rhombohedral Sc3TiNi8 in #160 by DFT-r2SCAN => width of hyperbolic range 0.00 eV, mean interband ε2 from 800 to 2500 nm 61
Sr2Pt4In3 in Cmce by DFT-r2SCAN => width of hyperbolic range 0.00 eV, mean interband ε2 from 800 to 2500 nm 46
tetragonal Y2ScIn2 in #127 by DFT-r2SCAN => width of hyperbolic range 0.00 eV, mean interband ε2 from 800 to 2500 nm 40
MgPt7Ge2 in I4/mmm by DFT-r2SCAN => width of hyperbolic range 0.00 eV, mean interband ε2 from 800 to 2500 nm 50
monoclinic Zr8C3N4 in #12 by DFT-r2SCAN => width of hyperbolic range 0.00 eV, mean interband ε2 from 800 to 2500 nm 34
tetragonal ZrPdCu in #107 by DFT-r2SCAN => width of hyperbolic range 0.00 eV, mean interband ε2 from 800 to 2500 nm 13
tetragonal ordered SrPt2Ga0.5Al1.5 in #115 by DFT-r2SCAN => width of hyperbolic range 0.00 eV, mean interband ε2 from 800 to 2500 nm 41
tetragonal Ti4TaAl5 in #123 by DFT-r2SCAN => width of hyperbolic range 0.00 eV, mean interband ε2 from 800 to 2500 nm 30